{"formula": "Pnma LaInO3(110) on P63/mmc WSe2(0001)", "xc": "r2SCAN+rVV10", "shortest distance across [Å]": 3.01, "interface dipole [eV]": 0.0841}